Crystal  Symmetry  Theory  Result
Cd3In3As2PSe3  Pmm2  the study of doping limits (r2SCAN, against HSE06's band edges)  p-type Fermi-level pinning energy above the valence-band maximum 0.33 eV; depth of the n-type pinning level below the bottom of the conduction band -0.71 eV
kesterite Ag$_{2}$ZnSiS$_{4}$  -  the study of doping limits (r2SCAN, against HSE06's band edges)  p-type Fermi-level pinning energy above the valence-band maximum 0.24 eV; depth of the n-type pinning level below the bottom of the conduction band 1.19 eV; lower of the n-type and p-type doping limits 0.24 eV
ordered Ga$_{0.25}$Al$_{0.75}$P  Pmn2$_{1}$  the study of doping limits (r2SCAN, against HSE06's band edges)  p-type Fermi-level pinning energy above the valence-band maximum -0.41 eV; depth of the n-type pinning level below the bottom of the conduction band -0.52 eV; max(n-type doping limit below CBM, p-type doping limit above VBM) -0.41 eV
ordered Na$_{0.5}$Li$_{2.5}$Ga$_{4}$SbTe$_{6}$  P1  the study of doping limits (r2SCAN, against HSE06's band edges)  p-type Fermi-level pinning energy above the valence-band maximum 0.67 eV; depth of the n-type pinning level below the bottom of the conduction band 0.70 eV; lower of the n-type and p-type doping limits 0.67 eV
mercury(II) telluride (HgTe)  Pnnm  the study of doping limits (r2SCAN+rVV10, against HSE06's band edges)  p-type Fermi-level pinning energy above the valence-band maximum -0.16 eV; depth of the n-type pinning level below the bottom of the conduction band -0.11 eV
Ir$_{2}$Si$_{3}$S$_{3}$  R$\bar{3}$  the study of doping limits (r2SCAN+rVV10, against HSE06's band edges)  p-type Fermi-level pinning energy above the valence-band maximum -0.90 eV; depth of the n-type pinning level below the bottom of the conduction band 0.83 eV; max(n-type doping limit below CBM, p-type doping limit above VBM) 0.83 eV
CaWN2  P63/mmc  the study of doping limits (r2SCAN, against HSE06's band edges)  p-type Fermi-level pinning energy above the valence-band maximum -2.66 eV; depth of the n-type pinning level below the bottom of the conduction band 0.84 eV
Zn2ZrTiN4  Pc  the study of doping limits (r2SCAN, against HSE06's band edges)  p-type Fermi-level pinning energy above the valence-band maximum 1.19 eV; depth of the n-type pinning level below the bottom of the conduction band 0.94 eV; lower of the n-type and p-type doping limits 0.94 eV
ordered In$_{0.25}$Al$_{0.75}$P  P6$_{3}$mc  the study of doping limits (r2SCAN, against HSE06's band edges)  p-type Fermi-level pinning energy above the valence-band maximum -0.28 eV; depth of the n-type pinning level below the bottom of the conduction band -0.44 eV; max(n-type doping limit below CBM, p-type doping limit above VBM) -0.28 eV
InAsO4  Cmcm  the study of doping limits (r2SCAN, against HSE06's band edges)  p-type Fermi-level pinning energy above the valence-band maximum 1.12 eV; depth of the n-type pinning level below the bottom of the conduction band -0.90 eV
LN-type zinc tin trioxide  -  the study of doping limits (r2SCAN, against HSE06's band edges)  p-type Fermi-level pinning energy above the valence-band maximum 1.83 eV; depth of the n-type pinning level below the bottom of the conduction band -0.82 eV
Rb$_{2}$Zn$_{3}$Sn$_{2}$S$_{8}$  C2  the study of doping limits (r2SCAN, against HSE06's band edges)  p-type Fermi-level pinning energy above the valence-band maximum 0.94 eV; depth of the n-type pinning level below the bottom of the conduction band 1.07 eV; lower of the n-type and p-type doping limits 0.94 eV
CdSn4Se5  P3m1  the study of doping limits (r2SCAN+rVV10, against HSE06's band edges)  p-type Fermi-level pinning energy above the valence-band maximum -0.24 eV; depth of the n-type pinning level below the bottom of the conduction band 0.28 eV
ordered In$_{0.5}$Ga$_{0.5}$As  Pmc2$_{1}$  the study of doping limits (r2SCAN, against HSE06's band edges)  p-type Fermi-level pinning energy above the valence-band maximum -0.85 eV; depth of the n-type pinning level below the bottom of the conduction band -0.80 eV
CsLa$_{2}$AgTe$_{4}$  P2$_{1}$/c  the study of doping limits (r2SCAN+rVV10, against HSE06's band edges)  p-type Fermi-level pinning energy above the valence-band maximum 0.82 eV; depth of the n-type pinning level below the bottom of the conduction band 0.64 eV; lower of the n-type and p-type doping limits 0.64 eV
CaSb$_{3}$S$_{3}$Br$_{5}$  Pm  the study of doping limits (r2SCAN+rVV10, against HSE06's band edges)  p-type Fermi-level pinning energy above the valence-band maximum 1.52 eV; depth of the n-type pinning level below the bottom of the conduction band 0.73 eV; lower of the n-type and p-type doping limits 0.73 eV